Calculated properties

HSE06+D3 predicts that CH4 (I-43m) (at 0.5 GPa) has a calculated E_gap of 9.6 eV.

HSE06 predicts that AlAg₂NaCl₆ (Fm3̄m, no. 225) has a calculated E_gap of 3.1 eV.

WC gives B₄N₃As (Amm2, no. 38) a calculated E_gap of 0.0 eV.

B3LYP predicts that La2LuAlO6 (I4/m) has a calculated E_gap of 5.2 eV.